First-principles data

Within r²SCAN+rVV10, Cu$_{2}$CaBa$_{2}$Si$_{2}$ (space group Immm) is found to have a density of 4.44 g/cm³, an energy above competing phases of 98 meV/atom, a cohesive energy of 3.82 eV/atom and a states at Fermi level of 0.46 per eV per atom.

TiCuCsSeS$_{2}$ (space group Cmcm) was studied in r²SCAN+rVV10, where its volume equals 23.2 Å³/atom.

Within DFT (r2SCAN), BaTa2O6 (space group P4/mmm) is found to have a formation energy of -3.23 eV/atom.

Within r²SCAN+rVV10, Os$_{2}$As$_{2}$TeSe(010) surface (space group P2$_{1}$) (remark: may be polar) is found to have a surface energy of 1.52 J/m2.

Sc2Zr3Hg4B8 (space group R-3m) was studied in DFT (r2SCAN), where its net magnetic moment equals 0.00 μB/atom.

TaIn$_{3}$Te$_{4}$ (space group Pnma) was studied in r²SCAN+rVV10, where its density equals 6.01 g/cm³, its energy above competing phases equals 228 meV/atom and its cohesive energy equals 3.48 eV/atom.

SrYAl3O7 (space group Cmm2) was studied in hybrid DFT (HSE06), where its volume equals 12.9 Å³/atom.

HfNa$_{2}$P$_{2}$ (space group P$\bar{3}$m1) was studied in DFT (r2SCAN), where its volume equals 20.9 Å³/atom.

The (10-11) surface of Rb4NaSnWO3F9 (space group R3m) was studied in DFT (r2SCAN), where its surface energy equals 0.37 J/m2.

TcBa$_{4}$O$_{6}$ (space group I4/mmm) was studied in DFT (r2SCAN), where its density equals 6.34 g/cm³, its energy above competing phases equals 2 meV/atom and its cohesive energy equals 5.50 eV/atom.

TaSr$_{2}$Na$_{3}$O$_{6}$(010) surface (space group Fddd) was studied in DFT (r2SCAN), where its surface energy equals 0.62 J/m2.

Within hybrid DFT (HSE06), Ta$_{2}$ZrO$_{7}$ (space group Pnna) is found to have a calculated band gap of 4.52 eV.

Within DFT (r2SCAN), Ga$_{2}$Hg$_{5}$Se$_{8}$(100) surface (space group I$\bar{4}$m2) is found to have a surface energy of 0.24 J/m2.

ReB6O12 (space group P-1) was studied in DFT (r2SCAN), where its volume equals 10.5 Å³/atom.

Al$_{2}$MgSiN$_{4}$ (space group Pc) was studied in hybrid DFT (HSE06), where its calculated least direct gap equals 5.47 eV.

BeCu$_{2}$GeSe$_{4}$ (space group I$\bar{4}$2m) was studied in r²SCAN+rVV10, where its shear modulus equals 35 GPa and its Young's modulus equals 90 GPa.